First-principles data

NaLiLa2Sn4O12 (Pm); GGA-PBEsol; CBM effective mass: 0.44 m₀
NbPO5 (P4/nmm), +6.75% shear strain between [001] and [100]; GGA-PBEsol; CBM effective mass: 1.55 m₀
ordered Ga0.5Al0.5P0.25As0.75 (Cm); r2SCAN meta-GGA; CBM effective mass: 0.10 m₀
Ge3Si11 (R3m), uniaxial [0001] strain of +0.5%; GFN1-xTB (tight binding); CBM effective mass: 0.34 m₀
Si2GeO6 (C2); GGA-PBEsol (remark: doubtful); CBM effective mass: 0.52 m₀
RbAlO2 (Fd-3m), -1.6% biaxial strain in the (111) plane; GGA-PBEsol; CBM effective mass: 0.38 m₀
MgSnO3 (magnesium metastannate) (C2/m); GGA-PBEsol; CBM effective mass: 0.27 m₀
Ge2SiN4 (Cc), -1.5% equibiaxial strain in (010); GGA-PBE; CBM effective mass: 0.31 m₀
ordered Ge0.5Si0.5O2 (Cc), (001)-plane biaxial strain: +1.6%, cell clamped out of plane; GGA-PBEsol; CBM effective mass: 0.58 m₀
HgCd5S6 (P3m1), shear strain of +2.25% between the [0001] and [11-20] directions; GGA-PBEsol; CBM effective mass: 0.09 m₀
In3GaO6 (R3), -0.8% biaxial strain in the (0001) plane; SCAN; CBM effective mass: 0.20 m₀
rock-salt RbBr (Fm-3m), at 3 GPa; revTPSS; CBM effective mass: 0.36 m₀
Sc2GaAlO6 (R3), at 2.5 GPa; GGA-PBEsol (remark: doubtful); CBM effective mass: 0.81 m₀
AlScYN3 (Imm2), +1.2% equibiaxial strain in (001); mBJ (remark: doubtful); CBM effective mass: 0.41 m₀
Cd2MnS3 (I-4m2); GGA-PBEsol; CBM effective mass: 0.25 m₀
NaSr2O6Br (Fm-3m); GGA-PBEsol; CBM effective mass: 0.48 m₀
NaLaTi2O6 (sodium lanthanum titanate) (P4/mmm); TPSS; CBM effective mass: 0.62 m₀
ordered Ge0.2Si0.8C (R3m), +3% equibiaxial strain in (0001); GGA-PBE; CBM effective mass: 0.33 m₀
ordered Ga1.5Al0.5BN3 (Amm2), at 2 GPa; rev-vdW-DF2; CBM effective mass: 0.33 m₀
SnTiSr2O6 (Fm-3m); GGA-PBEsol (remark: doubtful); CBM effective mass: 2.89 m₀
ZnIn2Se4 (zinc indium selenide) (Aem2); SCAN; CBM effective mass: 0.13 m₀
ordered YAl0.5Ga0.5O3 (R3); GGA-PBEsol; CBM effective mass: 0.58 m₀
Rb2Ca2AsSb (P4mm); DFT-LDA; CBM effective mass: 0.22 m₀
ordered PbZr0.5Hf0.5O3 (R3m), uniaxial [0001] strain of +0.8%; DFT-LDA; CBM effective mass: 0.33 m₀
AgLiF2 (R-3m), uniaxial [1-100] strain of -2%; GGA-PBE; CBM effective mass: 1.04 m₀
ZrSi5Ge6 (C2); GGA-PBE; CBM effective mass: 0.43 m₀
Rb3Na2Br5 (I4/mmm), at 6 GPa; PBE+D3(BJ); CBM effective mass: 0.33 m₀
GaTiTaO6 (P42nm), at 2.5 GPa; GGA-PBE; CBM effective mass: 1.03 m₀
Mg3ZnO4 (Pm-3m); GGA-PBE; CBM effective mass: 0.27 m₀
AlGaInP3 (Imm2); MS2 (remark: doubtful); CBM effective mass: 0.37 m₀
ordered SnS1.75Se0.25 (P3m1), uniaxial [0001] strain of +4.5%; r2SCAN+D3(BJ); CBM effective mass: 0.40 m₀
Ga3PAs2 (P3m1), on the lattice of Al3PAs2; DFT-LDA; CBM effective mass: 0.05 m₀